Pd3 Se5 Te1 in #157
functional: PET-MAD-S 1.6 (machine-learned potential)
lowest zone-center optical phonon frequency (negative if imaginary): 72.63 cm-1

Ni2HgSi in P4/mmm
functional: PET-OMat-S (machine-learned potential)
lowest zone-center optical phonon frequency (negative if imaginary): 56.52 cm-1

ordered Mg₀.₅Zn₀.₅Se₀.₅Te₀.₅ in #156
functional: GGA-PBEsol
lowest zone-center optical phonon frequency (negative if imaginary): 47.02 cm-1
average ε∞: 6.597
directionally averaged long-wavelength refractive index: 2.568

Ni3 Zr1 in #221
functional: GGA-PBEsol
lowest zone-center optical phonon frequency (negative if imaginary): 158.4 cm-1

Cd3 Se1 Te2 in #156, under uniaxial strain of -3.6% in the [0001] direction, other dimensions fixed
functional: LDA
lowest zone-center optical phonon frequency (negative if imaginary): 25.43 cm-1

Ca1 Si2 in #164, using the BaSi₂ cell parameters
functional: r²SCAN
remark: doubtful: differences from other cells or methods may come from unequal k-meshes, smearings or other settings
lowest zone-center optical phonon frequency (negative if imaginary): 116.8 cm-1

CsLiCrO4 in F-43m, -3% biaxial strain in the (111) plane
functional: GGA-PBE
lowest zone-center optical phonon frequency (negative if imaginary): -81.53 cm-1

MoAg in P-6m2
functional: SevenNet-l3i5 (machine-learned potential)
lowest zone-center optical phonon frequency (negative if imaginary): 75.74 cm-1

AuI in P42/ncm, +1.5% biaxial strain in the (001) plane
functional: PBE+D3(BJ)
lowest zone-center optical phonon frequency (negative if imaginary): 19.62 cm-1
average ε∞: 7.264
directionally averaged long-wavelength refractive index: 2.695

1T-HfSe₂
functional: optB88-vdW
lowest zone-center optical phonon frequency (negative if imaginary): 93.82 cm-1

Mn1 O1 S1 Zn1 in #156
functional: GGA-PBE
lowest zone-center optical phonon frequency (negative if imaginary): 76.62 cm-1

ordered CuGa₀.₅Al₀.₅O₂ in #164, (0001) in-plane biaxial strain of +2%
functional: MACE-MPA-0 (machine-learned potential)
lowest zone-center optical phonon frequency (negative if imaginary): 57.82 cm-1

ordered Mg₀.₂₅Zn₀.₇₅O in #8, (100) in-plane biaxial strain of -2.4%
functional: GGA-PBEsol
lowest zone-center optical phonon frequency (negative if imaginary): 90.96 cm-1

ordered Sn₀.₅Si₀.₅O₂ in #31, (100) in-plane biaxial strain of -0.75%
functional: GGA-PBEsol
lowest zone-center optical phonon frequency (negative if imaginary): 125.7 cm-1
average ε∞: 4.047
directionally averaged long-wavelength refractive index: 2.012

Al2 Sb3 Sc1 in #187
functional: PET-OMAD-S (machine-learned potential)
lowest zone-center optical phonon frequency (negative if imaginary): 70.98 cm-1

Re1 V2 W1 Zr2 in #12
functional: GGA-PBEsol
lowest zone-center optical phonon frequency (negative if imaginary): 144.8 cm-1